Formula  Symmetry  Functional  Result
InGa4AlAs6  Pmm2  HSE06 hybrid DFT  crystallographic density Dx 5.071 g/cm^3; avg. NN distance rNN 2.477 Å; unit-cell parameter a 4.061 Å; lattice constant b 4.064 Å; unit cell dimension c 17.27 Å; average nearest-neighbor distance at the 4-coordinate As site 2.490 Å
AuGaS2  I-42d, No. 122  HSE06 hybrid DFT  crystallographic density Dx 6.473 g/cm^3; unit-cell parameter a 5.647 Å; average nearest-neighbor distance at the 4-coordinate Au site 2.512 Å